monoclinic KNbO2(SeO4)·H2O (P21/c) by DFT-HSE06 => volume per atom 13.7 Å³/atom
LuVO3 (Pnma) by DFT-r2SCAN => theoretical E_g (direct) 0.37 eV, theoretical electronic band gap E_g with SOC included 0.32 eV
Zr4ZnGa3 (Pmm2) by DFT-r2SCAN => shear modulus 69 GPa, Young modulus 174 GPa
orthorhombic BaO3 (Aea2) by PBE0 => theoretical VBM–CBM gap 5.08 eV